DFT results

r²SCAN+D3(BJ) predicts that a neutral N vacancy (VN) in LiH₂N (C2) (32-atom cell, chemical potentials of the pure elements) (remark: doubtful: it includes the strain energy of another functional's geometry) has an energy of formation of 3.48 eV. WC gives a neutral O interstitial in NaBi (P4/mmm) (32-atom cell, Bi-rich) (remark: doubtful: it includes the strain energy of another functional's geometry) an energy of formation of -2.14 eV. PET-OMat-S (machine-learned potential) predicts that a neutral Sn-on-Mg antisite defect (SnMg) in antifluorite Mg₂Sn (Fm3̄m) (supercell of 24 atoms, under tin-rich conditions) has an energy of formation of 0.65 eV. SevenNet-l3i5 (machine-learned potential) predicts that a neutral N-on-C antisite defect (NC) in HfMoCN (P3m1) (36-atom cell, chemical potentials of the pure elements) has an energy of formation of -1.68 eV. r²SCAN+SOC predicts that a neutral interstitial N atom (Nᵢ) in Th₃Al₂ (P4/mbm) (supercell of 30 atoms, under thorium-rich conditions) (remark: doubtful: it includes the strain energy of another functional's geometry) has an energy of formation of -2.63 eV. PBE+D3(BJ) predicts that a neutral S-on-W antisite defect (SW) (next to 6 S) in W₂S₃Se (P3m1) (24-atom cell, chemical potentials of the pure elements) has an energy of formation of 6.16 eV. revTPSS gives a neutral P vacancy (VP) in Al₂SbP (P4̄m2) (32-atom cell, chemical potentials of the pure elements) (remark: doubtful: it includes the strain energy of another functional's geometry) an energy of formation of 3.79 eV. PBE+D3(BJ) predicts that a neutral S-on-Mo antisite defect (S_{Mo}) in MoVS₃Te (P3m1) (24-atom cell, chemical potentials of the pure elements) has an energy of formation of 3.90 eV.